{"formula": "Cd7MgSe3Te5", "sg": "Cm", "case": "Sb(Se) (site 1 of 2), substitution level 1/6", "xc": "r2SCAN", "lattice constant a [Å]": 14.92, "lattice constant b [Å]": 8.951, "lattice constant c [Å]": 7.856, "mean distance from the doped site to its 4 nearest neighbours [Å]": 2.783, "change in volume per atom [%]": 1.099}
{"formula": "NiSe4Y5", "sg": "I4/m", "case": "C(Se), substitution level 1/12", "xc": "r2SCAN", "lattice constant a [Å]": 9.000, "lattice constant c [Å]": 5.756, "mean distance from the doped site to its 6 nearest neighbours [Å]": 2.576, "change in volume per atom [%]": -2.347}
{"formula": "MnNi2S6", "sg": "C2/m", "xc": "r2SCAN+rVV10", "lattice constant a [Å]": 11.25, "lattice constant b [Å]": 3.320, "lattice constant c [Å]": 9.468, "density [g/cm³]": 3.823, "mean distance to the nearest neighbour [Å]": 2.260, "β of the conventional cell [°]": 116.4}
{"formula": "IrMo3RuW3", "sg": "R3", "xc": "r2SCAN", "lattice constant a [Å]": 7.036, "lattice constant c [Å]": 8.611}
{"formula": "CsNaPbF6", "sg": "P312", "xc": "HSE06", "lattice constant a [Å]": 5.986, "lattice constant c [Å]": 6.345}
{"formula": "Ba3Rh4Sn4", "sg": "I-42m", "xc": "r2SCAN", "lattice constant a [Å]": 8.263, "lattice constant c [Å]": 8.258}
{"formula": "Mg4PtCu", "sg": "I422", "xc": "r2SCAN", "lattice constant a [Å]": 6.404, "lattice constant c [Å]": 5.310, "density [g/cm³]": 5.427, "mean distance to the nearest neighbour [Å]": 2.698, "shortest distance between two atoms [Å]": 2.655}
{"formula": "Ba3O12Ta4", "sg": "Im-3m", "case": "Nb(Ta), substitution level 1/8", "xc": "r2SCAN", "lattice constant a [Å]": 8.093, "mean distance from the doped site to its 6 nearest neighbours [Å]": 2.045, "change in volume per atom [%]": 0.117}
{"formula": "AgBC4N4", "sg": "P-43m", "case": "Ti(Ag), substitution level 1/4", "xc": "r2SCAN", "lattice constant a [Å]": 5.687, "mean distance from the doped site to its 4 nearest neighbours [Å]": 2.039, "change in volume per atom [%]": -2.918}
{"formula": "CoMg6Sn2", "sg": "P-62m", "case": "Cu(Mg) (13-fold site), substitution level 1/18", "xc": "r2SCAN", "lattice constant a [Å]": 8.082, "lattice constant c [Å]": 3.232, "mean distance from the doped site to its 13 nearest neighbours [Å]": 3.097, "change in volume per atom [%]": -1.645}
{"formula": "MnCo2Al", "sg": "Fm-3m", "case": "Cu substituting for Co, 12.5% Cu", "xc": "PBEsol", "lattice constant a [Å]": 5.656, "mean distance from the doped site to its 8 nearest neighbours [Å]": 2.474, "change in volume per atom [%]": 1.653}
{"formula": "Hf5N4", "sg": "R-3m", "xc": "r2SCAN", "lattice constant a [Å]": 3.189, "lattice constant c [Å]": 39.40}